Calculated properties

compound; symmetry; case; theory; result
ordered Hf0.75Ti0.25Se2; -; nanosheet; PBEsol; ionization energy 5.48 eV
rhombohedral PZT 50/50; R3m, no. 160; biaxially strained by -0.5% in the (0001) plane; MACE-MPA-0+D3(BJ) (machine-learned potential); volume per atom 13.6 A^3/atom